First-principles data

1. wolframite-type scandium niobate: r2SCAN, Reuss's bound at 300 K r2SCAN Reuss-averaged bulk modulus at 300 K 175.6 GPa
2. Ba2NiReO6 in Fm-3m: r2SCAN, Reuss's bound at 300 K r2SCAN Reuss-averaged bulk modulus at 300 K 137.5 GPa
3. FeCo7 in Im-3m: r2SCAN, Reuss's bound at 300 K r2SCAN Reuss-averaged bulk modulus at 300 K 202.3 GPa
4. epsilon-InNi in P6/mmm, no. 191: r2SCAN, Reuss's bound at 300 K r2SCAN Reuss-averaged bulk modulus at 300 K 111.0 GPa
5. zinc-blende ZnS: r2SCAN, Reuss's bound at 300 K r2SCAN Reuss-averaged bulk modulus at 300 K 76.2 GPa [measured: bulk modulus = 77 GPa (zincblende, low-temperature limit)]
6. Ti3AlN2 MAX phase: r2SCAN, Reuss's bound at 300 K r2SCAN Reuss-averaged bulk modulus at 300 K 184.1 GPa
7. Sc3SeS2 in P-3m1, no. 164: r2SCAN, Reuss's bound at 300 K r2SCAN Reuss-averaged bulk modulus at 300 K 93.8 GPa
8. Al2InSc2 in P4/mbm, no. 127: r2SCAN, Reuss's bound at 300 K r2SCAN Reuss-averaged bulk modulus at 300 K 74.0 GPa
9. AlMoFe2 in Fm-3m, no. 225: r2SCAN, Reuss's bound at 300 K r2SCAN Reuss-averaged bulk modulus at 300 K 147.9 GPa
10. MgHf3N4 in Pm-3m: r2SCAN, Reuss's bound at 300 K r2SCAN Reuss-averaged bulk modulus at 300 K 250.0 GPa
11. chalcopyrite magnesium germanium phosphide: r2SCAN, Reuss's bound at 300 K r2SCAN Reuss-averaged bulk modulus at 300 K 69.2 GPa
12. Co4Ni7Cu in P-3m1: r2SCAN, Reuss's bound at 300 K r2SCAN Reuss-averaged bulk modulus at 300 K 203.5 GPa
13. Zn9Pd2Y3 in Immm, no. 71: r2SCAN, Reuss's bound at 300 K r2SCAN Reuss-averaged bulk modulus at 300 K 88.1 GPa
14. Li4GeO4 in Cmcm: r2SCAN, Reuss's bound at 300 K r2SCAN Reuss-averaged bulk modulus at 300 K 82.8 GPa
15. TiCa6O8 in Fm-3m, no. 225: r2SCAN, Reuss's bound at 300 K r2SCAN Reuss-averaged bulk modulus at 300 K 109.5 GPa
16. V2OF5 in P1, no. 1: r2SCAN, Reuss's bound at 300 K r2SCAN Reuss-averaged bulk modulus at 300 K 23.0 GPa
17. RhLaP in I4_1md, no. 109: r2SCAN, Reuss's bound at 300 K r2SCAN Reuss-averaged bulk modulus at 300 K 118.8 GPa
18. Fe5GaGe2 in I4/mmm: r2SCAN, Reuss's bound at 300 K r2SCAN Reuss-averaged bulk modulus at 300 K 127.9 GPa
19. MnCd2Te3 in P3m1, no. 156: r2SCAN, Reuss's bound at 300 K r2SCAN Reuss-averaged bulk modulus at 300 K 39.5 GPa
20. IrNi2 in Cmcm, no. 63: r2SCAN, Reuss's bound at 300 K r2SCAN Reuss-averaged bulk modulus at 300 K 224.9 GPa
21. titanium nitride (TiN): r2SCAN, Reuss's bound at 300 K r2SCAN Reuss-averaged bulk modulus at 300 K 284.0 GPa [measured: bulk modulus = 270 GPa (polycrystal, 298 K)]
22. L21 SnZrCo2: r2SCAN, Reuss's bound at 300 K r2SCAN Reuss-averaged bulk modulus at 300 K 154.0 GPa
23. Sn2Co2Sc in Pmmn, no. 59: r2SCAN, Reuss's bound at 300 K r2SCAN Reuss-averaged bulk modulus at 300 K 92.9 GPa
24. Nb3TiB8 in P6/mmm, no. 191: r2SCAN, Reuss's bound at 300 K r2SCAN Reuss-averaged bulk modulus at 300 K 273.4 GPa